{"compound": "hydroxylated (0001) slab of wurtzite ZnO (bridging OH: 5.6 nm⁻²)", "system": "surface Zn atom (bonded to 3 O, and to O of the adsorbate; 1.2 Å below the adsorbate-free surface's top heavy atom) beside reacted EtOH (split into C2H5O (on Zn) and H (on O)), adsorbed at an areal density of 0.92/nm²", "method": "r²SCAN ΔSCF on r²SCAN+rVV10 geometries", "remark": "the slab has an unscreened polarization field; other products may be lower", "final-state relaxation term in BE(Zn 2p3/2) − BE(substrate Zn 2p3/2) [eV]": 0.18}